## Ti2Se3 [R-3m], -1% axial strain in the [11-20] direction
r2SCAN+rVV10 results
volume per atom: 20 Å3/atom

## AcRuCoO6 [P312]
optPBE-vdW results
magnetic moment: 0.2 μ_B/atom